Calculated properties

PBEsol run on β-niobium subnitride, point defect B_N (site 2 of 2), 11.1% B doping finished: density of states within about 0.4 eV of the Fermi level = 0.384 states/eV per atom